First-principles data

When the reaction Pt(MeCp)(CH3)3* + H* → Pt(CH3)3* + MeCpH* on Si-terminated PtSi(011) (axes b < a < c) (MeCpH: 1-methylcyclopentadiene) is calculated with rev-vdW-DF2 (remark: the saddle is only one stage's, and another may be higher; a much lower path may exist; DFT didn't follow the whole path), the Pt-C distance in the transition state (breaking bond) is 2.24 Å, the C-H distance in the transition state (forming bond) is 1.70 Å, the magnitude of the transition state's imaginary frequency (rigid slab) is 549 cm-1, the net Bader charge on the adsorbate in the transition state is -0.62 e and the zero-point correction to the forward barrier is -0.07 eV.